First-principles data

Calculations on a neutral vacant Ta site (9-fold site) in Ta$_3$Cu$_2$ (I4/mmm, tetragonal) (supercell of 25 atoms) with DFT-r2SCAN yield a greatest distance moved by any host atom of 0.216 Å.